First-principles data

[mBJ] KHF2 (P63/mmc), on the lattice of TlHF2: mean electron mass = 0.80 m_e